Simulation summary

C40 TaGe2 was studied in r2SCAN meta-GGA, where its formation energy equals -0.20 eV/atom.

Within derived from harmonic phonons (r²SCAN+U, with PBEsol+U's Born charges), pyrolusite (MnO2) is found to have a harmonic heat capacity per volume at 298 K by r2SCAN+U of 3.07 MJ/(m³·K).

Within Boltzmann equation in r²SCAN+D4, with Mo's mass set to 183.8, MoO2 (space group P63/mmc) (temperature: 300, mass of: Mo, mass: 183.8) is found to have a mean lattice thermal conductivity at 300 K by the Boltzmann equation in r2SCAN, with one element's mass changed of 118.09 W/(m K), a lattice thermal conductivity in its best direction at 300 K by the Boltzmann equation in r2SCAN, with one element's mass changed of 175.95 W/(m K), a lattice thermal conductivity in its worst direction at 300 K by the Boltzmann equation in r2SCAN, with one element's mass changed of 2.37 W/(m K), a ratio of the best direction's lattice thermal conductivity to the worst's at 300 K by the Boltzmann equation in r2SCAN, with one element's mass changed of 74.29, a mean lattice thermal conductivity with one isotope of each element at 300 K by the Boltzmann equation in r2SCAN, with one element's mass changed of 161.56 W/(m K) and a mean width of the phonons, as a share of their frequency, at 300 K by the Boltzmann equation in r2SCAN, with one element's mass changed of 0.29 %.

Within r²SCAN+rVV10, NaMgPdAgSb2 (space group Pmm2) is found to have a formation energy of -0.37 eV/atom.

Within HSE06+D3, Al1 Au1 Ge1 Te4 (space group I-4) is found to have a formation energy of -0.21 eV/atom.

Within r²SCANh, La2InN3 (space group C2/c) is found to have a formation energy of -1.02 eV/atom.

As4 Ga2 Mg1 Si1 (space group I-42m) was studied in r2SCAN meta-GGA, where its density equals 4.41 g/cm³, its energy above competing phases equals 14 meV/atom and its cohesive energy equals 3.37 eV/atom.

A (210)-oriented surface of Ba2 O6 Ta1 Zn1 (space group Fm-3m) was studied in r²SCAN+rVV10, where its work function equals 5.42 eV.